crystal; symmetry; system; theory; result
PdAg2; C2/m; (100) surface, 6.9 Å film; EAM (force field); surface energy 1.07 J/m2
La₂Si₃N₄O₃; #113; (100) surface, 11.7 Å slab; r²SCAN; calculated smallest direct gap 2.345 eV